First-principles data

## Au$_8$Ag$_3$, film, in (100) orientation,, ~13 Å thick ({510} of the parent cubic lattice), outermost Au replaced by Cu
DFT-r2SCAN results
near-Fermi-level density of states (DOS, window half-width ≈ 0.2 eV): 0.265 states/eV per atom

## CaIrGaSn(1 1 0) (space group Cmc2$_1$, orthorhombic), 11.8-Å-thick slab
SCAN+rVV10 results
remark: doubtful
near-Fermi-level density of states (DOS, window half-width ≈ 0.2 eV): 0.419 states/eV per atom